Calculated properties

Calculations on Bi$_{3}$Se$_{3}$O$_{2}$ (#139) (at p = 6 GPa) with r2SCAN+D3(BJ) yield a volume of 20.9 Å³/atom. Calculations on FeZn$_{5}$ (#65) (cell parameters taken from FeNi$_{5}$) with DFT-PBEsol yield a mean distance to the nearest neighbour of 2.441 Å and a mean distance from the Zn site to its 12 nearest neighbours of 2.460 Å. With MVS, we obtain for Sc2Ga4AlInO12 (C2) (-2% uniaxial strain along [100]) a computed smallest direct gap of 3.771 eV. With PBEsol+DMFT, we obtain for Sc$_{4}$Fe (#87) a largest lasting moment of a d shell in the paramagnet of 0.159 μB, a largest instantaneous moment of a d shell of 1.677 μB and a mass enhancement of the quasiparticles of 1.060.